DFT results

Task: estimate the r2SCAN result for AgSeF6 (Fm-3m).
Answer: elastic constant C11 108 GPa, elastic constant C12 22.0 GPa and elastic constant C44 4.1 GPa

Q: What does r²SCAN+rVV10 give for laitakarite (Bi₄SSe₂)?
A: The elastic constant C11 is 83.2 GPa, the elastic constant C12 is 29.2 GPa, the elastic constant C13 is 27.5 GPa, the elastic constant C33 is 36.3 GPa, the elastic constant C44 is 22.8 GPa and the elastic constant C14 is 12.7 GPa.